Calculated properties

Q: What does DFT-LDA give for a neutral V(In) center (site 6 of 7) in ordered In0.875Ga0.125Se0.875S0.125 [Pm] (32-atom cell, from the pure elements) (remark: doubtful: it includes the strain energy of another functional's geometry)?
A: The formation energy is 2.51 eV.

Q: What does DFT (PBEsol) give for Rb3K2AgSb2 [R-3m]?
A: The shear modulus (Hill average) is 7.31 GPa, the Young's modulus (Hill average) is 19.02 GPa, the elastic constant C11 is 30.73 GPa, the elastic constant C12 is 11.73 GPa and the elastic constant C13 is 4.58 GPa.

Task: estimate the vdW-DF2 result for an Ag(Ti) center in Hf2Nb2TiC5 [R3m] (1 in 4) (remark: doubtful: it includes the strain energy of another functional's geometry).
Answer: substitution energy 7.03 eV

Task: estimate the HSE06 hybrid DFT result for the (101) Tl2PtCl4Br2 surface [I4/mmm] (22.8 Å film).
Answer: electron affinity 4.80 eV

Task: estimate the DFT (PBEsol) result for a P(S) center (site 2 of 2) in a sheet of ordered InSe0.75S0.25 (1 in 4) (remark: doubtful).
Answer: electron affinity 5.50 eV

Task: estimate the rVV10 result for an isolated sheet of Sc2PTe2 [R-3m] (3 layers).
Answer: density of states within about 0.2 eV of the Fermi level 0.527 states/eV per atom

Task: estimate the HSE06 hybrid DFT result for Ga3Al2P4Sb [C2].
Answer: lattice constant a 5.595 Å, lattice constant b 28.02 Å, lattice constant c 3.955 Å, density 3.852 g/cm³, mean distance to the nearest neighbour 2.405 Å and mean distance from P to its 4 nearest neighbours 2.387 Å

Task: estimate the DFT (PBEsol) result for the (010) surface of Ba3Sc2Bi4 [C2/m] (7.4 Å film).
Answer: mean distance to the nearest neighbour 3.016 Å, distance between the film's outermost nuclei 5.190 Å and shortest distance between two atoms 2.752 Å

Q: What does DFT (PBEsol) give for WRu2 [I41/amd]?
A: The density of states within about 0.4 eV of the Fermi level is 0.808 states/eV per atom, the shear modulus (Hill average) is 143.7 GPa, the Young's modulus (Hill average) is 377.1 GPa, the elastic constant C11 is 476.4 GPa, the elastic constant C12 is 274.3 GPa and the elastic constant C13 is 260.5 GPa.

Q: What does DFT (PBEsol) give for the (100) BaMg2Ga6 surface [Immm] (8.6 Å film) (remark: doubtful)?
A: The density of states within about 0.2 eV of the Fermi level is 0.372 states/eV per atom.

Q: What does DFT-LDA give for a Hf(La) center in La2Ir2Cu [C2/m] (1 in 12)?
A: The density of states within about 0.4 eV of the Fermi level is 0.628 states/eV per atom.

Task: estimate the B3LYP result for Bi3Sb3Se4S2Te3 [P1] (remark: doubtful: it includes the strain energy of another functional's geometry).
Answer: energy of mixing from Bi6Se4S2Te3 and Sb6Se4S2Te3 in the P-1 structure 2.967 meV/atom